| Formula | Case | Functional | Remark | out-of-plane IR intensity per cell [km/mol] |
|---|---|---|---|---|
| Si(100)-(2×1), with one H on each dimer atom | band of the bend of CH bonded to two C (the 6th highest in wavenumber of 9 such; one mode per cell) at the reacting site after the step Si-H* + SiPh(OMe)3 → Si-SiPh(OMe)2* + MeOH, 1.2 nm² cell | DFT (PBEsol) | not checked against measurements; the product may have lower forms | 0.0 |